## GaAl5Sr4 (Amm2, No. 38)
r²SCAN results
average distance from Al to its 2 nearest neighbors: 2.593 Å

## InPd7Ge2(100) slab (I4/mmm, No. 139), film thickness 4.0 Å
rev-vdW-DF2 results
DOS near EF (about ±0.2 eV): 0.550 states/eV per atom

## Ni2PdP(001) slab (Cmcm, No. 63), film thickness 6.5 Å
MACE-MPA-0 (machine-learned potential) results
E_surf: 1.82 J/m²

## Al3Ga3ScN7 (Cm, No. 8), Zn-for-Al substitution (ZnAl) (site 2 of 3), site fraction 1/9
LDA results
remark: doubtful: it includes the strain energy of another functional's geometry
substitution energy E_sub: 4.54 eV

## NiSiSe, (100) film, about 8 Å thick, with S for the outermost Se
MGGAC results
E_vac − E_VBM: 4.98 eV

## Ni2Ti2GeSi(010) slab (Pmc2_1, No. 26), film thickness 21.1 Å
HSE results
vacuum work function: 3.86 eV

## lithium zinc phosphate(100) slab (I-4, No. 82), film thickness 7.1 Å
HSE results
average nearest-neighbor distance ⟨dNN⟩: 1.632 Å
film thickness (nucleus to nucleus): 6.541 Å
minimum distance between any two atoms: 1.487 Å

## FeMn4Ge3 (P-31m, No. 162), neutral Ge vacancy (VGe), 32 atoms per supercell, pure elements as reference
MS1 results
remark: doubtful: it includes the strain energy of another functional's geometry
formation energy: 2.18 eV

## Ga6HfSc (P4/mmm, No. 123), neutral Hf-on-Sc antisite defect (HfSc), 32 atoms per supercell, pure elements as reference
HSE results
remark: doubtful: it includes the strain energy of another functional's geometry
formation energy: 0.58 eV

## nickel metavanadate(010) slab (Amm2, No. 38), film thickness 5.3 Å
GGA-PBEsol results
magnetic moment per atom: 0.22 Bohr magnetons per atom

## SnZrSe4 (P2/m, No. 10)
r2SCAN+rVV10 results
theoretical VBM–CBM gap: 0.00 eV

## PdNbSi (Pnma, No. 62)
MS-B86bl results
DOS near EF (about ±0.4 eV): 0.545 states/eV per atom